Crystal  Symmetry  System  Functional  Remark  Result
(100)-oriented orthorhombic Ta₃Pd surface  Cmmm  3.4 Å film  hybrid DFT (HSE06)  -  computed bandgap 0.00 eV
trigonal Nb₃CrAl₂C₂  P3m1  neutral Al on the Nb site (AlNb) (site 3 of 3), 32-atom cell  hybrid DFT (HSE06)  -  mean density of states in a window of roughly ±0.4 eV centred on EF 0.294 states/eV per atom
CuTeSe  P213  (001) surface, 6.3 Å film  BLYP  -  workfunction 4.84 eV
Cs2Li3I5  C2/m  (010) surface, 9.3 Å film  DFT (LDA)  -  ionization energy 5.60 eV
tetragonal Co₂ZrSi₂  I4/mmm  Bi dopant on a Zr site (BiZr), 1 in 5  hybrid DFT (HSE06)  -  ΔE_sub 5.02 eV
(100)-oriented tetragonal BaAu₃Ge surface  I4mm  4.7 Å film  AM05  -  mean density of states in a window of roughly ±0.2 eV centred on EF 0.533 states/eV per atom
(001)-oriented monoclinic FrVTe₂ surface  C2/c  5.6 Å film  DFT-PBEsol  -  EA 3.70 eV
orthorhombic InCu₃O₂  Pccm  -  SOGGA11  -  mean density of states in a window of roughly ±0.4 eV centred on EF 0.203 states/eV per atom
trigonal ordered MoS₀.₅Te₁.₅  P3m1  neutral O interstitial (Oᵢ), 36-atom cell, from the pure elements  rVV10  -  formation energy 0.60 eV
triclinic Mo₃VS₃Te₅  P1  W dopant on a Mo site (W(Mo)) (site 1 of 3), 1 in 6  optB88-vdW  doubtful: it includes the strain energy of another functional's geometry  ΔE_sub 0.26 eV
(010)-oriented monoclinic YSc₅S₆ surface  C2/m  16.5 Å film  HISS+SOC  doubtful: it includes the strain energy of another functional's geometry  surface energy γ 1.02 J/m²
delafossite AgAlO₂  R3̄m  Te dopant on an Ag site (TeAg), 14.3% Te  TASK  -  optical reflectivity at a wavelength of 589 nm 13.31 %; RI at 589 nm 2.136; k at 589 nm 0.145; RI at 193 nm 1.290; k at 193 nm 0.960
Li2CdSb  -  (110) film, about 7 Å thick, with Tl for the outermost Cd  WC  -  computed bandgap 0.00 eV
rhombohedral KNaSn₂Cl₆  R3  neutral K-site vacancy (VK), 40-atom cell, from the pure elements  DFT-PBEsol  doubtful  formation energy 3.58 eV
tetragonal MnPt₁₄Pd  P4/mmm  neutral Pd on the Pt site (PdPt) (site 2 of 5), 32-atom cell  DFT (r2SCAN)  -  mean density of states in a window of roughly ±0.4 eV centred on EF 1.234 states/eV per atom; spin polarization near the Fermi level 1.70 %; total magnetization of the cell 13.36 Bohr magnetons; maximum spin magnetic moment on a single atom 4.190 Bohr magnetons
triclinic Sc₅O₂  P1̄  -  DFT (r2SCAN)  -  mean density of states in a window of roughly ±0.4 eV centred on EF 0.989 states/eV per atom
monoclinic Ti₆C₃O₂  C2/m  -  BLYP  -  ΔEf -1.70 eV per atom
(001)-oriented orthorhombic Au₃Ga₂Al surface  Pmmn  15.7 Å film  DFT (r2SCAN)  -  surface energy γ 0.76 J/m²
tetragonal Li₂BaNb₂O₇  I4/mmm  neutral native Nb interstitial (Nbᵢ), 24-atom cell  hybrid DFT (HSE06)  doubtful: a label or description may not fit the structure that was computed  computed width of the largest electronic gap close to EF 2.442 eV
(100)-oriented tetragonal BaScSn surface  P4/nmm  12.4 Å film  EV93  -  workfunction 2.68 eV
D019 Fe₃Ga  -  Pt dopant on a Fe site (PtFe), 8.33% Pt  HISS  -  mean density of states in a window of roughly ±0.4 eV centred on EF 0.282 states/eV per atom; spin polarization near the Fermi level -19.96 %; total magnetization of the cell 33.3 Bohr magnetons; maximum spin magnetic moment on a single atom 3.302 Bohr magnetons
monoclinic WAlO₄  C2/m  Se dopant on an O site (SeO) (site 3 of 3), 1 in 24  hybrid DFT (HSE06)  -  ΔE_sub 7.78 eV
rhombohedral Te₂Se  R3m  neutral Se-site vacancy (VSe), 48-atom cell, Te-rich  r2SCAN+D3(BJ)  -  formation energy 0.99 eV
monoclinic NbAs₂  C2/m  Zr dopant on a Nb site (ZrNb), 1 in 16  hybrid DFT (HSE06)  doubtful: it includes the strain energy of another functional's geometry  ΔE_sub -0.25 eV